Calculated properties

| Crystal | Symmetry | Case | Method | Remark | Result |
|---|---|---|---|---|---|
| SrTaF7 | No. 11 | - | r2SCAN meta-GGA | - | Sr a-axis RMS displacement at 298 K 0.101 Å; rms displacement of Sr along the b axis at 298 K 0.094 Å; 298 K rms displacement ⟨u_c²⟩^(1/2) of strontium atoms 0.087 Å; Ta a-axis RMS displacement at 298 K 0.079 Å; rms displacement of Ta along the b axis at 298 K 0.083 Å; 298 K rms displacement ⟨u_c²⟩^(1/2) of tantalum atoms 0.078 Å |
| Co(NH3)2Cl2 | No. 12 | - | r2SCAN+U+rVV10 | - | maximum phonon frequency 3527 cm⁻¹; highest zone-centre LO frequency 3527 cm⁻¹; phonon band center 1075 cm⁻¹; ΘD from the first moment of the phonon DOS 2062 K; widest gap in the phonon density of states 1692 cm⁻¹; ZPE 199.9 meV/atom |
| Zr3As | No. 86 | - | GGA-PBEsol | - | ρa(300 K) 250 μΩ-cm; ρ (I ∥ c) at 300 K 200 μΩ-cm |
| CaFe2O4-type MgAl2O4 | - | n-type conduction | HSE06 with spin–orbit coupling | - | thermoelectric power at 900 K and a carrier density of 1e+18 cm⁻³ -513 μV/K; thermoelectric power at 900 K and a carrier density of 1e+19 cm⁻³ -317 μV/K; thermoelectric power at 900 K and a carrier density of 1e+20 cm⁻³ -139 μV/K |
| BaBiBSe4 | No. 11 | - | r2SCAN+rVV10 | has imaginary modes | softest phonon mode frequency (negative if unstable) -59 cm⁻¹; maximum phonon frequency 585 cm⁻¹; highest zone-centre LO frequency 585 cm⁻¹ |
| SrAl2S4 | Cccm | at 600 K | r2SCAN meta-GGA | - | lattice thermal conductivity along the a axis 4.1 W/(m·K); lattice contribution to the b-axis thermal conductivity 1.2 W/(m·K); κL,c 1.2 W/(m·K) |
| SrTiGe2O7 | C2 | - | r2SCAN meta-GGA | signs depend on the cell's orientation | ionic contribution to the Pockels coefficient r32 -4.55 pm/V; ionic contribution to the Pockels coefficient r43 -3.62 pm/V; ionic contribution to the Pockels coefficient r22 -2.92 pm/V; ionic contribution to the Pockels coefficient r41 1.81 pm/V; ionic contribution to the Pockels coefficient r12 -2.06 pm/V; ionic contribution to the Pockels coefficient r52 1.12 pm/V |
| Rb2MnBr4 | No. 139 | - | r2SCAN+U+rVV10 and HSE06 | - | frequency of the strongest IR mode 185 cm⁻¹; maximum IR mode intensity 284 km/mol; total infrared intensity 708 km/mol; max. polar LO freq. 216 cm⁻¹ |